According to r²SCAN+rVV10 with HSE06 band edges, As on In's site in InAlAs2 (R3m) (in the growth that favours it most) has a formation energy with the Fermi level at midgap of 1.36 eV. At the r²SCAN with HSE06 band edges level, an O vacancy defect in GeO3Zn ilmenite (Δμ at the growth limit of lowest defect ΔHf) (remark: further charges may be stable) shows a formation energy with the Fermi level at midgap of 0.42 eV. According to r²SCAN+rVV10 with HSE06 band edges, a S vacancy defect in Cd2HgS3 (Cc, No. 9) (4a site, fractional coordinates 0.37, 0.42, 0.12, growth limit where the defect forms most readily) (remark: further charges may be stable) has a formation energy with the Fermi level at midgap of 1.32 eV. According to r²SCAN+rVV10 with HSE06 band edges, a F substitutional on Te in ordered Mg0.2Cd0.8Te (R3m, No. 160) (3a site, fractional coordinates 0, 0, 0.35, growth limit where the defect forms most readily) has a formation energy with the Fermi level at midgap of 1.83 eV. At the r²SCAN with HSE06 band edges level, a Ni substitutional on Zn in ordered ZnSe0.75S0.25 (R3m, No. 160) (3a site, fractional coordinates 0, 0, 0.25, growth limit where the defect forms most readily) shows a formation energy with the Fermi level at midgap of 0.43 eV. At the r²SCAN+rVV10 with HSE06 band edges level, a Li substitutional on Cd in Ag2CdSe3SiTe (Cm, No. 8) (Δμ at the growth limit of lowest defect ΔHf) (remark: further charges may be stable) shows a formation energy with the Fermi level at midgap of 0.06 eV. According to r²SCAN with HSE06 band edges, an As substitutional on Se in ScSe2 (C2/m, No. 12) (4i, frac. coords. 0.46 0 0.79, growth conditions minimizing the defect's E_form) has a formation energy with the Fermi level at midgap of 1.75 eV. According to r²SCAN with HSE06 band edges, a Nd substitutional on Zn in ordered Mg0.125Zn0.875O (Cm, No. 8) (2a site, fractional coordinates 0.09, 0, 0.67, growth limit where the defect forms most readily) has a formation energy with the Fermi level at midgap of -0.03 eV. According to r²SCAN with HSE06 band edges, an Y substitutional on Ta in B-O5Ta2 (C2/c, No. 15) (Δμ at the growth limit of lowest defect ΔHf) (remark: further charges may be stable) has a formation energy with the Fermi level at midgap of 2.11 eV. At the r²SCAN+rVV10 with HSE06 band edges level, N on Se's site in beta-GeSe2 (P21/c) (site 4e at 0.43 0.17 0.4, in the growth that favours it most) shows a formation energy with the Fermi level at midgap of 2.37 eV. According to r²SCAN with HSE06 band edges, an As substitutional on P in β-P4Ru (2i, frac. coords. 0.18 0.16 0.78, growth conditions minimizing the defect's E_form) has a formation energy with the Fermi level at midgap of 0.29 eV. According to r²SCAN with HSE06 band edges, H at an interstitial site in ClDyMoO4 (C2/m, No. 12) (Δμ at the growth limit of lowest defect ΔHf) has a formation energy with the Fermi level at midgap of 0.68 eV. At the r²SCAN with HSE06 band edges level, Li on Ca's site in rock-salt CaO (Fm-3m) (in the growth that favours it most) (remark: further charges may be stable) shows a formation energy with the Fermi level at midgap of -0.09 eV. At the r²SCAN+rVV10 with HSE06 band edges level, S on Cl's site in C7H6Cl2N4 (P21/c) (site 4e at 0.39 0.1 0.78, in equilibrium with the phases into which the crystal would decompose) shows a formation energy with the Fermi level at midgap of 1.75 eV. According to r²SCAN with HSE06 band edges, a Sm substitutional on Ti in GeO8Ti3 (C222, No. 21) (4k position, fractional coordinates 0.25, 0.25, 0.75, growth optimized for forming this defect) has a formation energy with the Fermi level at midgap of 3.07 eV. According to r²SCAN+rVV10 with HSE06 band edges, a Li substitutional on Cd in hexagonal Br3CdCs (Δμ at the growth limit of lowest defect ΔHf) (remark: further charges may be stable) has a formation energy with the Fermi level at midgap of 0.17 eV.